Simulation summary

LDA gives MgCu2-type Co2La a density of states within about 0.4 eV of the Fermi level of 1.447 states/eV per atom, a spin polarisation near the Fermi level of -46.93 % and a largest spin moment on one atom of 0.698 μB.
HSE06+D3(BJ) gives germanium on the indium site in Ga5InS6 (P3m1, trigonal) (1 out of 4) (remark: doubtful: it includes the strain energy of another functional's geometry) a substitution energy of 1.7 eV.
PET-OMat-S (machine-learned potential) gives ordered Mg0.5Zn0.5HfPt2 (R-3m, rhombohedral) (remark: without LO-TO splitting) a top optical phonon of 280 cm⁻¹.
PET-OMat-S (machine-learned potential) gives Al5InAs6 (P31m) a volume of 24 Å³ per atom.
PBEsol predicts that an Al4Pd5Ta(101) slab (P4/mmm, tetragonal) (11.6 Å thin film) has a work function of 4.4 eV.
r2SCAN gives an Ag2Mg5Ca(010) slab (Immm, orthorhombic) (8.7 Å thin film) a surface energy of 0.8 J/m².
HSE06 gives a V2InYO8(100) slab (I-4m2, tetragonal) (7.0 Å thin film) an electron affinity of 4.2 eV.
PET-MAD-S 1.6 (machine-learned potential) gives Ga4Pd3CuY3 (Imm2, orthorhombic) a bulk modulus of 98 GPa.
LDA gives an AlTa4Si(100) slab (I422, tetragonal) (9.3 Å thin film) (remark: doubtful: it includes the strain energy of another functional's geometry) a surface energy of 3.2 J/m².
r2SCAN predicts that a slab cut parallel to the (100) plane of VZrSb (slab thickness of about 8 Å, indexed in the ordered cell, Sb atoms nearest the surface replaced with Bi) (remark: doubtful) has a spin polarisation near the Fermi level of -23.13 % and a largest spin moment on one atom of 2.362 μB.
HSE06 predicts that a HgSbTeI(010) slab (Cm, monoclinic) (10.6 Å thin film) has an ionization potential of 5.2 eV.
LDA gives mercury on the antimony site in SnSb2Te4 (R-3m, rhombohedral) (1 out of 8) (remark: doubtful: it includes the strain energy of another functional's geometry) a substitution energy of 0.2 eV.
HSE06 gives a Ca3STe2(11-20) slab (P-3m1, trigonal) (4.3 Å thin film) a surface energy of 0.5 J/m².
HSE06 predicts that Nb2Co5Ir (I4/mmm) has a calculated band gap of 0.0 eV.
PET-MAD-S 1.6 (machine-learned potential) predicts that Sn2Ga3IrScY2 (Amm2, orthorhombic) has an elastic Debye temperature of 286.5 K.
HSE06+D3 predicts that a 2D sheet of Pt3VS4Se4 (Pm, monoclinic) (thickness 1 layer) (remark: doubtful) has an ionization potential of 6.1 eV.
OFR2 predicts that Ni7PdFe4 (P-1, triclinic) has a density of states within about 0.4 eV of the Fermi level of 0.925 states/eV per atom, a spin polarisation near the Fermi level of -62.96 % and a largest spin moment on one atom of 2.850 μB.
WC predicts that ordered K2.5Li0.5Sb (R-3m, rhombohedral) has an energy of formation of -0.5 eV per atom.
r2SCAN gives PtU2C2 (I4/mmm, tetragonal) a density of states within about 0.2 eV of the Fermi level of 0.730 states/eV per atom, a spin polarisation near the Fermi level of 39.26 % and a largest spin moment on one atom of 1.505 μB.
r²SCAN+rVV10 predicts that a neutral cobalt antisite on the rhodium site in CoRhRu (I4mm, tetragonal) (27-atom supercell) has a density of states within about 0.4 eV of the Fermi level of 1.185 states/eV per atom, a spin polarisation near the Fermi level of -8.28 %, a net spin moment of the cell of 21.76 μB and a largest spin moment on one atom of 1.981 μB.
PBEsol+SOC gives a neutral sodium vacancy defect in CeNaSe2 (R-3m, rhombohedral) (28-atom supercell) (remark: doubtful: the moment doesn't fit the electron count, so bands are partly filled on this k-mesh) a net spin moment of the cell of 5.622 μB, a largest spin moment on one atom of 0.805 μB and a largest orbital moment on one atom, in size of 0.785 μB.
rVV10 gives a 2D sheet of GaSe2 (P-1, triclinic) (4 ML) a mean electron mass of 0.26 electron masses.
HSEsol predicts that a slab cut parallel to the (0001) plane of Sn4Cu2Au (slab thickness of about 9 Å, surface indexed in the ordered cell) (remark: doubtful) has a work function of 4.5 eV.
HSE06 gives a neutral yttrium vacancy defect (site 1 of 2) in Y4SrSe5 (R-3m, rhombohedral) (30-atom supercell) a density of states within about 0.4 eV of the Fermi level of 0.297 states/eV per atom.
HSE06 predicts that ordered PdGeS2Te0.5Se0.5 (Cm, monoclinic) (remark: doubtful) has a hole mass (harmonic mean over directions) of 3.501 m_e.
vdW-DF2 gives a GaMg2(10-10) slab (P-62m, hexagonal) (14.0 Å thin film) (remark: doubtful: it includes the strain energy of another functional's geometry) a surface energy of 0.5 J/m².
HISS predicts that an AcHO2(100) slab (P2_1, monoclinic) (12.7 Å thin film) has a calculated smallest direct gap of 5.170 eV.
optPBE-vdW gives a Sc3As2S(10-10) slab (P-3m1, trigonal) (16.3 Å thin film) a work function of 4.1 eV.
HSE06 gives Zr4NbGa3 (I4/mcm) a density of states within about 0.4 eV of the Fermi level of 0.760 states/eV per atom.
OFR2 gives TiV4Cr (C2/m) a density of states within about 0.4 eV of the Fermi level of 1.515 states/eV per atom.
PBEsol gives a neutral hafnium vacancy defect (next to 6 N) in Nb4Hf2CN5 (P3m1, trigonal) (48-atom cell, chemical potentials of the pure elements) a defect formation energy of 2.9 eV.
PBEsol gives bismuth on the tellurium site in GdRbTe4 (P4/nbm, tetragonal) (1 out of 16) (remark: doubtful) a net spin moment of the cell of 27.22 μB and a largest spin moment on one atom of 6.952 μB.